Crystal & Symmetry & Case & Method & Remark & Quadrupole coupling eQVzz/h of ²⁵Mg [MHz] & Field-gradient asymmetry η & Net spin on the atom (in its Voronoi cell) [electrons] & Net s spin on the atom (in its PAW sphere) [electrons] & Net p spin on the atom (in its PAW sphere) [electrons] \\
\hline
MgO & Fm-3m & Ga on Mg's site next to Ga on Mg's site, charge -1, spin 1/2, about C2h symmetry, nucleus: Mg with 6 O at 2.07 to 2.12 Å, 4.23 Å from the atom with the most spin, mean of 2 alike & hybrid DFT (HSE06) & this charge is never the stable one & -2.10 & 0.20 & 0.004 & 0.001 & 0.001 \\